| crystal | symmetry | case | method | result | experiment |
|---|---|---|---|---|---|
| Mg2STe | No. 122 | neutral native S interstitial, 32-atom cell | DFT-HSE06 | computed largest gap near E_F 2.833 eV; computed HOMO-LUMO energy gap ΔE_HL 2.833 eV | - |
| Zn4PtY5 (101) surface | No. 123 | 3.5 Å film | HSEsol | computed energy band gap 0.00 eV | - |
| dititanium carbide | No. 141 | Ga incorporated on the Ti sublattice, 1 in 16 | DFT-PBEsol | electronic density of states near the Fermi level (within about 0.4 eV) 0.569 states/eV per atom | - |
| OsCsNO3 (010) surface | No. 62 | 7.3 Å film | DFT-HSE06 | surface formation energy 0.09 J/m2 | - |
| LiYbS2 | R-3m | Te substituting for S, 1 in 14 | PET-OMat-S (machine-learned potential) | ΔE_sub 1.56 eV | - |
| Pt2YLa (010) surface | No. 38 | 7.6 Å film | DFT-r2SCAN | electronic density of states near the Fermi level (within about 0.2 eV) 0.701 states/eV per atom | - |
| CuAuBa | No. 187 | - | DFT-r2SCAN | lattice parameter a 4.535 Å; cell parameter along the c axis 4.469 Å | - |
| Mg4ZnSSe4 | P1 | - | r2SCAN+rVV10 | enthalpy of formation -1.36 eV/atom | - |
| LiNbO3-type MgTiO3 | R3c | Te substituting for Ti, 1 in 8 | r2SCAN-L | computed largest gap near E_F 2.127 eV; computed HOMO-LUMO energy gap ΔE_HL 2.127 eV | undoped MgTiO3 (geikielite, R-3): band gap 3.7 eV |
| Cu3Zn | Pm-3m | - | DFT-PBEsol | electronic density of states near the Fermi level (within about 0.4 eV) 0.286 states/eV per atom | - |
| AgCu2Au2Ni4 | No. 8 | - | HISS | magnetic moment per atom 0.42 μ_B/atom | - |
| Mn2YSi2 (100) surface | No. 139 | 5.8 Å film | optB86b-vdW | magnetic moment per atom 0.77 μ_B/atom | - |